Task: estimate the PBEsol result for TaNb₅AsBi₅ (space group Imm2).
Answer: E_f 0.15 eV per atom